Q: What does DFT (PBEsol) give for Mn replacing Fe (site 2 of 2) in angelellite (Fe4As2O11) (sublattice concentration 1/8) (remark: not the ground state)?
A: The substitution energy is -1.55 eV.

Task: estimate the BLYP result for P replacing Ga in AgGaTe2 (silver gallium ditelluride) (I-42d) (sublattice concentration 1/8).
Answer: substitution energy 2.02 eV

Q: What does hybrid DFT (HSE06) give for F replacing N (site 2 of 6) in Ti4ZrHfN6 (P3m1) (sublattice concentration 1/24)?
A: The substitution energy is 0.60 eV.

Q: What does N12 give for Sb replacing Te (next to 6 Sn) in Sn4Ge2S3Te3 (Pm) (sublattice concentration 1/6) (remark: doubtful: it includes the strain energy of another functional's geometry)?
A: The substitution energy is 0.69 eV.